DFT results

formula	theory	remark	ΔE$_f$ [Al(s), CH$_4$(g), NH$_3$(g), H$_2$(g) reference] [eV]
Al bearing 2 N(CH$_3$)$_2$ ligands, adsorbed on the mixed Al–Rh-terminated (110) facet of RhAl	rev-vdW-DF2	this method missed its lab check	0.88